When an isolated slab with 8 metal-atom layers built from bulk ferroelectric Pca21 ZrO2 in the (011) orientation (polar axis c, with 1 × (O²⁻ added on the positive face and O²⁻ taken off on the negative face) per 38 Å² cell) is calculated with PBEsol on r²SCAN+rVV10 geometries (remark: not checked against measurements; includes the effect of the field from its faces' net charge; it may have no barrier to the lower form; only metastable), the surface excess energy per unit area relative to the parent crystal, averaged over both sides is 1.591 J/m2 and the E − E(bulk monoclinic P21/c) is 521.9 meV per cation.